DFT results

| Formula | Space group | System | Theory | Remark | Surface formation energy [J/m²] |
|---|---|---|---|---|---|
| trigonal RbMoTeO6 (11-20) surface | No. 149 | film 10.7 angstroms in thickness | TM | doubtful: it includes the strain energy of another functional's geometry | 0.0 |
| orthorhombic Zr2BN (001) surface | No. 63 | film 4.8 angstroms in thickness | BEEF-vdW | doubtful: it includes the strain energy of another functional's geometry | 2.5 |